Simulation summary

Task: estimate the hybrid DFT (HSE06) result for As on Ge's site next to a vacancy of O in rutile GeO2 [P42/mnm] (charge 0, spin 1/2, about Cs symmetry, nucleus: As with 5 O at 1.90 to 2.00 Å, part of the defect, 2.79 Å from the atom with the most spin) (remark: this charge is never the stable one; the isotropic part lacks core polarization; in a test radical the isotropic part was over 25% off the all-electron value).
Answer: ⁷⁵As isotropic hyperfine coupling constant a_iso 2259 MHz and axial hyperfine interaction parameter b for ⁷⁵As (where A∥ = a + 2b) -9.23 MHz

Q: What does r2SCAN ΔSCF give for indium zinc oxide (amorphous, 2 In per 1 Zn) (quenched structure 5, no defects) (remark: such values missed their lab check; a learned potential made the glass)?
A: The change in the mean O 1s − In 3d binding energy difference relative to crystalline In2O3 is -0.08 eV and the change in the mean O 1s − Zn 2p binding energy difference relative to crystalline ZnO is -0.63 eV.

Task: estimate the r2SCAN + one-dimensional multiphonon theory with HSE06 coupling result for a complex of interstitial O and a Si-site vacancy in 4H-silicon carbide (Si(h) site, total magnetization 1 μ_B (q = +1) and 0 μ_B (q = 0)) (remark: the same atoms are lower as another defect; the spin is unsure; may be a broken-symmetry spin state; the carrier changes its orbital on the way; such values missed their lab check badly, and real capture can be far faster).
Answer: hole capture cross-section σ_p at 300 K via direct multiphonon emission, defect charge q = 0 before capture 2.6e-15 cm²

Task: estimate the r2SCAN+rVV10 result for an SnS-type monolayer of PbSnSSe (Sn and Se above, Pb and S below) (in a form with no polar shift, on the polar form's lattice) (remark: not checked against measurements).
Answer: energy relative to the polar phase 5.52 meV per 4-atom cell

Q: What does hybrid DFT (HSE06) give for Bi on Si's site next to interstitial Si in diamond cubic Si [Fd-3m] (in its lowest form at each charge)?
A: The lowest principal value of the elastic dipole tensor for q = +1, E_F = E_VBM (positive = expansive) is 13.0 eV, the second-largest principal value of the elastic dipole tensor P_ij at q = +1 with the Fermi level at the valence band edge (positive sign for expansion) is 15.5 eV and the highest principal component of the elastic dipole tensor, P_max (charge state +1, Fermi level at the valence band maximum, positive for expansion of the host) is 18.7 eV.

Q: What does DFT (PBEsol) give for the band of the Mo-F stretch of F bonded to Mo and Ru (mixed with the skeletal bend at Mo bonded to five F and three Ru; skeletal bend at Ru bonded to F and 9 Ru; the lower in wavenumber of 2 such; one mode per cell) at the reacting site after the step MoF6 → MoF5* + F* on bare Ru(0001) (1.0 nm² cell) (remark: such values missed their lab check in r2SCAN+rVV10; the product may have lower forms)?
A: The harmonic vibrational frequency is 380 1/cm.

Q: What does HSE06 on r2SCAN+rVV10 geometries give for polar orthorhombic Hf0.5Zr0.5O2 (space group Pca2_1) with 3.12% of the cations replaced by Si and 3.12% by Ce (zero pressure, single Hf15Zr15SiCeO64 SQS realization, lowest switching path found with all atoms free to move independently, 32 f.u.) (remark: not checked against measurements)?
A: The energy barrier to polarisation reversal, ΔE_b is 10.3 meV per formula unit.

Q: What does LAK on r2SCAN geometries give for an O atom (bonded to 1 Ga and 2 Zn at 1.81 to 2.03 Å) in gallium zinc oxide (amorphous, 1 Ga per 1 Zn) (quenched structure 3, no defects) (remark: such values missed their lab check; a learned potential made the glass)?
A: The ¹⁷O NMR quadrupolar coupling parameter C_Q is 4.08 MHz.

Task: estimate the DFT (r2SCAN) result for the recoil ejection of Br from the surface of β-Si3N4(0001) with 6.0 NH2 and 6.0 NH per nm², then modified (NH2 replaced by Br: 0.7 per nm²) (Br atom 0.28 Å below the topmost atom, with 1 Br-Si bond to the surface, recoil along the outward surface normal, 1.50 nm² cell, 0 K) (remark: on a coarse k-mesh that may miss the band edges).
Answer: calculated slab E_g before the momentum kick 4.20 eV

Task: estimate the HSE06 on r2SCAN geometries result for an O atom (bonded to 3 In; 3.17 Å from the defect) at interstitial H (charge -1; as a hydroxyl; nearest metals In at 2.6 Å, In at 2.7 Å, In at 2.7 Å, In at 2.9 Å and In at 2.9 Å) in non-crystalline In2O3 (remark: such values missed their lab check; a learned potential made the glass; metals trap two of the electrons, and in HSE06 such forms are almost never as stable as charge +1; includes a lasting rearrangement of the glass).
Answer: ¹⁷O NMR quadrupolar coupling parameter C_Q 4.49 MHz

Task: estimate the r2SCAN+rVV10 result for trigonal ZrS2 (zirconium(IV) sulfide) [No. 164] (1T polytype, shear on the (0001) plane along [2-1-10], all other stress components relaxed) (remark: the indices depend on the axes' setting, which may be turned 180° about c from the usual one).
Answer: τ_true(γ = 9.6%) 0.50 GPa, τ_true(γ = 10.5%) 0.49 GPa and τ_true(γ = 14%) 0.35 GPa

Q: What does DFT (r2SCAN) give for an O atom (bonded to 3 In and 1 Zn; 3.16 Å from the defect) at interstitial H (charge -1; as H on metal; nearest metals In at 1.8 Å, In at 2.0 Å, Zn at 2.4 Å, Zn at 2.7 Å and In at 3.2 Å) in amorphous oxide with a metal composition of In:Ga:Zn = 2:1:2 (remark: not checked against measurements; a learned potential made the glass; usually not the lowest form at this charge; without the cell's charged background, about 0.2 eV higher per unit of positive charge; with the core hole its sign may differ)?
A: The O 1s binding energy shift without final-state effects, relative to the O average in the defect-free film is 0.17 eV and the initial-state contribution to the O 1s binding energy shift, referenced to the same atom with no defect present is 0.00 eV.

Q: What does r2SCAN on r2SCAN+rVV10 geometries give for the reaction Si-Si + H2S → Si-SH + H-Si of one molecule with one Si-Si bond in a-Si:H supercell of composition H12Si108 (hydrogen atomic fraction 10%) (scission of a representative 2.36 Å Si–Si bond, attacked end attached to 4 Si, leaving end to 4 Si at 88°, 102° and 111° relative to the scissile bond) (remark: barely checked against measurements; a learned potential made the glass; other bonds change too; probably about 0.2 eV too low, to judge by coupled cluster on molecules; includes the molecule's move from another atom, where it may react more easily)?
A: The activation energy E_a from the lowest-energy pre-reaction state at the bond is 0.45 eV.

Task: estimate the DFT (r2SCAN) result for an O atom (bonded to 3 In and 1 Zn; 3.11 Å from the defect) at an O vacancy holding two H (charge +2; as one H on metal and a hydroxyl; the missing O was bonded to 3 In; nearest metals In at 1.9 Å, In at 2.2 Å, In at 2.7 Å, In at 3.1 Å and In at 3.3 Å) in indium zinc oxide (amorphous, 5 In per 1 Zn) (remark: not checked against measurements; a learned potential made the glass; without the cell's charged background, about 0.2 eV higher per unit of positive charge; with the core hole its sign may differ).
Answer: O 1s binding energy shift without final-state effects, relative to the O average in the defect-free film 0.33 eV and initial-state contribution to the O 1s binding energy shift, referenced to the same atom with no defect present 0.48 eV

Task: estimate the DFT (r2SCAN) result for a Ga atom (bonded to 4 O; 2.62 Å from the defect) at interstitial H (charge +1; as a hydroxyl; nearest metals Ga at 2.4 Å, Ga at 2.5 Å, Ga at 2.6 Å, Ga at 2.8 Å and Ga at 3.1 Å) in indium gallium oxide (amorphous, 1 In per 5 Ga) (remark: not checked against measurements; a learned potential made the glass; includes a lasting rearrangement of the glass; without the cell's charged background, about 0.2 eV higher per unit of positive charge; with the core hole its sign may differ).
Answer: Ga 1s binding energy shift without final-state effects, relative to the Ga average in the defect-free film 0.20 eV and initial-state contribution to the Ga 1s binding energy shift, referenced to the same atom with no defect present 0.00 eV

Q: What does r2SCAN+rVV10 give for the reaction Si-O + NH3 → Si-NH2 + H-O of one molecule with one Si-O bond in glassy Hf2Si2O5N2 (at one 1.59 Å bond picked as typical, with the attacked Si bonded to 4 O, and the leaving O to 1 Si and 1 Hf at an angle of 129° to the bond, before the molecule comes) (remark: a learned potential made the glass)?
A: The q_Bader(attacked Si) is 3.24 e and the Bader charge on the leaving O atom is -1.50 e.